Ba3MnNb2O9 (P-3m1); r2SCAN+U; rms vibrational amplitude of barium in the c direction at 298 K 0.082 angstrom; r.m.s. amplitude of thermal vibration of Ba transverse to the c-axis at T = 298 K 0.082 angstrom; rms vibrational amplitude of manganese in the c direction at 298 K 0.072 angstrom; r.m.s. amplitude of thermal vibration of Mn transverse to the c-axis at T = 298 K 0.072 angstrom; rms vibrational amplitude of niobium in the c direction at 298 K 0.055 angstrom; r.m.s. amplitude of thermal vibration of Nb transverse to the c-axis at T = 298 K 0.059 angstrom
CrS3Th (Pnma, no. 62); DFT (r2SCAN); r.m.s. amplitude of vibration of sulfur parallel to the a axis at 298 K 0.094 angstrom; b-axis RMS displacement of S at 298 K 0.084 angstrom; rms vibrational amplitude of sulfur in the c direction at 298 K 0.092 angstrom
sodium iron double molybdate (NaFeMo2O8) (C2/c, no. 15); r2SCAN+U; r.m.s. amplitude of vibration of sodium parallel to the a axis at 298 K 0.171 angstrom; b-axis RMS displacement of Na at 298 K 0.134 angstrom; rms vibrational amplitude of sodium in the c direction at 298 K 0.139 angstrom; r.m.s. amplitude of vibration of iron parallel to the a axis at 298 K 0.084 angstrom; b-axis RMS displacement of Fe at 298 K 0.094 angstrom; rms vibrational amplitude of iron in the c direction at 298 K 0.102 angstrom
Mg3MnNi3O8 (R-3m, no. 166); r2SCAN+U; rms vibrational amplitude of magnesium in the c direction at 298 K 0.074 angstrom; r.m.s. amplitude of thermal vibration of Mg transverse to the c-axis at T = 298 K 0.064 angstrom; rms vibrational amplitude of nickel in the c direction at 298 K 0.057 angstrom; r.m.s. amplitude of thermal vibration of Ni transverse to the c-axis at T = 298 K 0.063 angstrom; rms vibrational amplitude of manganese in the c direction at 298 K 0.051 angstrom; r.m.s. amplitude of thermal vibration of Mn transverse to the c-axis at T = 298 K 0.051 angstrom
Rh3W (P6_3/mmc, no. 194); DFT (r2SCAN); rms vibrational amplitude of tungsten in the c direction at 298 K 0.052 angstrom; r.m.s. amplitude of thermal vibration of W transverse to the c-axis at T = 298 K 0.052 angstrom; rms vibrational amplitude of rhodium in the c direction at 298 K 0.055 angstrom; r.m.s. amplitude of thermal vibration of Rh transverse to the c-axis at T = 298 K 0.054 angstrom
CaO3Pt (Pnma, no. 62); DFT (r2SCAN); r.m.s. amplitude of vibration of calcium parallel to the a axis at 298 K 0.071 angstrom; b-axis RMS displacement of Ca at 298 K 0.082 angstrom; rms vibrational amplitude of calcium in the c direction at 298 K 0.077 angstrom; r.m.s. amplitude of vibration of platinum parallel to the a axis at 298 K 0.049 angstrom; b-axis RMS displacement of Pt at 298 K 0.051 angstrom; rms vibrational amplitude of platinum in the c direction at 298 K 0.053 angstrom
AuBaS6 (P-1, no. 2); r2SCAN+rVV10; r.m.s. amplitude of vibration of barium parallel to the a axis at 298 K 0.125 angstrom; b-axis RMS displacement of Ba at 298 K 0.110 angstrom; rms vibrational amplitude of barium in the c direction at 298 K 0.178 angstrom; r.m.s. amplitude of vibration of gold parallel to the a axis at 298 K 0.093 angstrom; b-axis RMS displacement of Au at 298 K 0.112 angstrom; rms vibrational amplitude of gold in the c direction at 298 K 0.137 angstrom
Cu2Sb (P4/nmm); DFT (r2SCAN); rms vibrational amplitude of copper in the c direction at 298 K 0.101 angstrom; r.m.s. amplitude of thermal vibration of Cu transverse to the c-axis at T = 298 K 0.113 angstrom; rms vibrational amplitude of antimony in the c direction at 298 K 0.085 angstrom; r.m.s. amplitude of thermal vibration of Sb transverse to the c-axis at T = 298 K 0.094 angstrom
YVO3 (Pnma); r2SCAN+U; r.m.s. amplitude of vibration of oxygen parallel to the a axis at 298 K 0.071 angstrom; b-axis RMS displacement of O at 298 K 0.074 angstrom; rms vibrational amplitude of oxygen in the c direction at 298 K 0.072 angstrom
B2C2Y (P4/mbm, no. 127); DFT (r2SCAN); rms vibrational amplitude of yttrium in the c direction at 298 K 0.063 angstrom; r.m.s. amplitude of thermal vibration of Y transverse to the c-axis at T = 298 K 0.063 angstrom; rms vibrational amplitude of boron in the c direction at 298 K 0.080 angstrom; r.m.s. amplitude of thermal vibration of B transverse to the c-axis at T = 298 K 0.055 angstrom; rms vibrational amplitude of carbon in the c direction at 298 K 0.081 angstrom; r.m.s. amplitude of thermal vibration of C transverse to the c-axis at T = 298 K 0.054 angstrom
HgSe4Zn3 (Pmn2_1, no. 31); r2SCAN+rVV10; r.m.s. amplitude of vibration of selenium parallel to the a axis at 298 K 0.108 angstrom; b-axis RMS displacement of Se at 298 K 0.109 angstrom; rms vibrational amplitude of selenium in the c direction at 298 K 0.106 angstrom
B3Cr5 (I4/mcm, no. 140); DFT (r2SCAN); rms vibrational amplitude of chromium in the c direction at 298 K 0.052 angstrom; r.m.s. amplitude of thermal vibration of Cr transverse to the c-axis at T = 298 K 0.051 angstrom; rms vibrational amplitude of boron in the c direction at 298 K 0.065 angstrom; r.m.s. amplitude of thermal vibration of B transverse to the c-axis at T = 298 K 0.060 angstrom
P4S13V2 (P-1, no. 2); r2SCAN+rVV10; r.m.s. amplitude of vibration of vanadium parallel to the a axis at 298 K 0.116 angstrom; b-axis RMS displacement of V at 298 K 0.109 angstrom; rms vibrational amplitude of vanadium in the c direction at 298 K 0.109 angstrom; r.m.s. amplitude of vibration of phosphorus parallel to the a axis at 298 K 0.124 angstrom; b-axis RMS displacement of P at 298 K 0.107 angstrom; rms vibrational amplitude of phosphorus in the c direction at 298 K 0.117 angstrom
CuMnSe4Zn2 (I-42m, no. 121); DFT (r2SCAN); rms vibrational amplitude of selenium in the c direction at 298 K 0.109 angstrom; r.m.s. amplitude of thermal vibration of Se transverse to the c-axis at T = 298 K 0.109 angstrom
Ag2AlInO4 (P-3m1, no. 164); DFT (r2SCAN); rms vibrational amplitude of oxygen in the c direction at 298 K 0.074 angstrom; r.m.s. amplitude of thermal vibration of O transverse to the c-axis at T = 298 K 0.082 angstrom
AgCuHgSiSe4 (I-4); DFT (r2SCAN); rms vibrational amplitude of silicon in the c direction at 298 K 0.104 angstrom; r.m.s. amplitude of thermal vibration of Si transverse to the c-axis at T = 298 K 0.097 angstrom; rms vibrational amplitude of selenium in the c direction at 298 K 0.124 angstrom; r.m.s. amplitude of thermal vibration of Se transverse to the c-axis at T = 298 K 0.119 angstrom
LiGdSe2 (R-3m); DFT (r2SCAN); rms vibrational amplitude of lithium in the c direction at 298 K 0.189 angstrom; r.m.s. amplitude of thermal vibration of Li transverse to the c-axis at T = 298 K 0.220 angstrom; rms vibrational amplitude of gadolinium in the c direction at 298 K 0.111 angstrom; r.m.s. amplitude of thermal vibration of Gd transverse to the c-axis at T = 298 K 0.087 angstrom; rms vibrational amplitude of selenium in the c direction at 298 K 0.097 angstrom; r.m.s. amplitude of thermal vibration of Se transverse to the c-axis at T = 298 K 0.096 angstrom
TiSnO4 (Cm); DFT (r2SCAN); r.m.s. amplitude of vibration of titanium parallel to the a axis at 298 K 0.066 angstrom; b-axis RMS displacement of Ti at 298 K 0.072 angstrom; rms vibrational amplitude of titanium in the c direction at 298 K 0.070 angstrom; r.m.s. amplitude of vibration of tin parallel to the a axis at 298 K 0.055 angstrom; b-axis RMS displacement of Sn at 298 K 0.060 angstrom; rms vibrational amplitude of tin in the c direction at 298 K 0.059 angstrom
AgF10PXe2 (I4/mcm, no. 140); r2SCAN+rVV10; rms vibrational amplitude of silver in the c direction at 298 K 0.111 angstrom; r.m.s. amplitude of thermal vibration of Ag transverse to the c-axis at T = 298 K 0.168 angstrom; rms vibrational amplitude of phosphorus in the c direction at 298 K 0.133 angstrom; r.m.s. amplitude of thermal vibration of P transverse to the c-axis at T = 298 K 0.125 angstrom; rms vibrational amplitude of xenon in the c direction at 298 K 0.143 angstrom; r.m.s. amplitude of thermal vibration of Xe transverse to the c-axis at T = 298 K 0.132 angstrom
FrNiAlF6 (Imma); r2SCAN+U; r.m.s. amplitude of vibration of francium parallel to the a axis at 298 K 0.140 angstrom; b-axis RMS displacement of Fr at 298 K 0.128 angstrom; rms vibrational amplitude of francium in the c direction at 298 K 0.133 angstrom; r.m.s. amplitude of vibration of nickel parallel to the a axis at 298 K 0.078 angstrom; b-axis RMS displacement of Ni at 298 K 0.075 angstrom; rms vibrational amplitude of nickel in the c direction at 298 K 0.077 angstrom
Sr3Ta6Si4O26 (P-62m); DFT (r2SCAN); rms vibrational amplitude of oxygen in the c direction at 298 K 0.090 angstrom; r.m.s. amplitude of thermal vibration of O transverse to the c-axis at T = 298 K 0.107 angstrom
AsP3Sn2Zn2 (C2, no. 5); DFT (r2SCAN); r.m.s. amplitude of vibration of zinc parallel to the a axis at 298 K 0.103 angstrom; b-axis RMS displacement of Zn at 298 K 0.104 angstrom; rms vibrational amplitude of zinc in the c direction at 298 K 0.103 angstrom; r.m.s. amplitude of vibration of tin parallel to the a axis at 298 K 0.089 angstrom; b-axis RMS displacement of Sn at 298 K 0.091 angstrom; rms vibrational amplitude of tin in the c direction at 298 K 0.090 angstrom
Zr2SbP (P63/mmc); DFT (r2SCAN); rms vibrational amplitude of zirconium in the c direction at 298 K 0.063 angstrom; r.m.s. amplitude of thermal vibration of Zr transverse to the c-axis at T = 298 K 0.069 angstrom; rms vibrational amplitude of antimony in the c direction at 298 K 0.062 angstrom; r.m.s. amplitude of thermal vibration of Sb transverse to the c-axis at T = 298 K 0.071 angstrom; rms vibrational amplitude of phosphorus in the c direction at 298 K 0.071 angstrom; r.m.s. amplitude of thermal vibration of P transverse to the c-axis at T = 298 K 0.065 angstrom
Mg2P3Sr2 (C2/m, no. 12); DFT (r2SCAN); r.m.s. amplitude of vibration of phosphorus parallel to the a axis at 298 K 0.088 angstrom; b-axis RMS displacement of P at 298 K 0.092 angstrom; rms vibrational amplitude of phosphorus in the c direction at 298 K 0.086 angstrom
Ba3GaN3 (P6_3/m, no. 176); DFT (r2SCAN); rms vibrational amplitude of barium in the c direction at 298 K 0.103 angstrom; r.m.s. amplitude of thermal vibration of Ba transverse to the c-axis at T = 298 K 0.108 angstrom; rms vibrational amplitude of gallium in the c direction at 298 K 0.094 angstrom; r.m.s. amplitude of thermal vibration of Ga transverse to the c-axis at T = 298 K 0.098 angstrom; rms vibrational amplitude of nitrogen in the c direction at 298 K 0.127 angstrom; r.m.s. amplitude of thermal vibration of N transverse to the c-axis at T = 298 K 0.111 angstrom
dibarium ferrite (Ba2Fe2O5) (Imma, no. 74); r2SCAN+U; r.m.s. amplitude of vibration of barium parallel to the a axis at 298 K 0.084 angstrom; b-axis RMS displacement of Ba at 298 K 0.074 angstrom; rms vibrational amplitude of barium in the c direction at 298 K 0.081 angstrom; r.m.s. amplitude of vibration of iron parallel to the a axis at 298 K 0.068 angstrom; b-axis RMS displacement of Fe at 298 K 0.088 angstrom; rms vibrational amplitude of iron in the c direction at 298 K 0.072 angstrom
AlS5Sr2Y (Cmc2_1, no. 36); DFT (r2SCAN); r.m.s. amplitude of vibration of aluminum parallel to the a axis at 298 K 0.088 angstrom; b-axis RMS displacement of Al at 298 K 0.101 angstrom; rms vibrational amplitude of aluminum in the c direction at 298 K 0.101 angstrom; r.m.s. amplitude of vibration of sulfur parallel to the a axis at 298 K 0.091 angstrom; b-axis RMS displacement of S at 298 K 0.102 angstrom; rms vibrational amplitude of sulfur in the c direction at 298 K 0.101 angstrom
As4Ca3Sr2 (P2_1/c, no. 14); r2SCAN+rVV10; r.m.s. amplitude of vibration of arsenic parallel to the a axis at 298 K 0.104 angstrom; b-axis RMS displacement of As at 298 K 0.096 angstrom; rms vibrational amplitude of arsenic in the c direction at 298 K 0.096 angstrom
B2GeMgO6 (R-3, no. 148); DFT (r2SCAN); rms vibrational amplitude of magnesium in the c direction at 298 K 0.070 angstrom; r.m.s. amplitude of thermal vibration of Mg transverse to the c-axis at T = 298 K 0.070 angstrom; rms vibrational amplitude of germanium in the c direction at 298 K 0.057 angstrom; r.m.s. amplitude of thermal vibration of Ge transverse to the c-axis at T = 298 K 0.050 angstrom; rms vibrational amplitude of boron in the c direction at 298 K 0.070 angstrom; r.m.s. amplitude of thermal vibration of B transverse to the c-axis at T = 298 K 0.057 angstrom
Cs2MnO7P2 (Pnma, no. 62); r2SCAN+U; r.m.s. amplitude of vibration of phosphorus parallel to the a axis at 298 K 0.118 angstrom; b-axis RMS displacement of P at 298 K 0.097 angstrom; rms vibrational amplitude of phosphorus in the c direction at 298 K 0.122 angstrom; r.m.s. amplitude of vibration of oxygen parallel to the a axis at 298 K 0.142 angstrom; b-axis RMS displacement of O at 298 K 0.152 angstrom; rms vibrational amplitude of oxygen in the c direction at 298 K 0.167 angstrom
Ni4Pt (I4/m); DFT (r2SCAN); rms vibrational amplitude of nickel in the c direction at 298 K 0.068 angstrom; r.m.s. amplitude of thermal vibration of Ni transverse to the c-axis at T = 298 K 0.068 angstrom; rms vibrational amplitude of platinum in the c direction at 298 K 0.061 angstrom; r.m.s. amplitude of thermal vibration of Pt transverse to the c-axis at T = 298 K 0.061 angstrom
BaLu2S4 (Pnma); DFT (r2SCAN); r.m.s. amplitude of vibration of sulfur parallel to the a axis at 298 K 0.088 angstrom; b-axis RMS displacement of S at 298 K 0.083 angstrom; rms vibrational amplitude of sulfur in the c direction at 298 K 0.089 angstrom